When ZrMoSi6 in P4/mmm is calculated with BEEF-vdW, the magnetic moment is 0.0 μB/atom.
We ran TPSS on Mn2CoZn in P4mm and found that its magnetic moment is 1.8 μB/atom.
When ordered Hf0.5Ti0.5Fe2 in F-43m is calculated with AM05+SOC (remark: doubtful), the magnetic moment is 1.1 μB/atom.
We ran HLE17 on Ca2MnI6 in P-31m and found that its magnetic moment is 0.6 μB/atom.
When HfFe4Pd in F-43m (+2.25% shear strain between [110] and [001]) is calculated with r2SCAN+rVV10, the magnetic moment is 1.6 μB/atom.
We ran optB88-vdW+SOC on L12 CrNi3 in Pm-3m and found that its magnetic moment is 0.5 μB/atom.
We ran HSE12s on Ta5Fe in P4/mmm (remark: doubtful: it relaxed to a cell whose proportions differ from the given one's by over 8%) and found that its magnetic moment is 0.4 μB/atom.
We ran PBEsol on Fe4Al3Ge in P4/mmm and found that its magnetic moment is 0.2 μB/atom.
When Fe6GaGe in P4/mmm is calculated with HSE06 (remark: doubtful: it relaxed to a cell whose proportions differ from the given one's by over 8%), the magnetic moment is 2.2 μB/atom.
When L12 Ni3Co in Pm-3m is calculated with LDA, the magnetic moment is 0.9 μB/atom. In the lab, Ni3Co (Fm-3m) shows a saturation moment per atom of 0.9 μB (extrapolated to 0 K and infinite field, magnetic induction).
We ran BEEF-vdW on Ni2AuAg in Fm-3m (on the lattice of Ni2AuSn) and found that its magnetic moment is 0.1 μB/atom.
When Bi2CrAlO6 in R3 is calculated with PBEsol, the magnetic moment is 0.3 μB/atom.
We ran r2SCAN on Gd2CN2O2 in P-3m1 and found that its magnetic moment is 2.0 μB/atom.
We ran PBEsol on FeCdSn2SbAs3 in Cm (remark: not the ground state) and found that its magnetic moment is 0.3 μB/atom.
We ran LDA on MoFeCoSi in F-43m and found that its magnetic moment is 0.6 μB/atom.
When Ti2AuAg3 in P4mm (on the lattice of Sc2AuAg3) is calculated with HSE06, the magnetic moment is 0.3 μB/atom.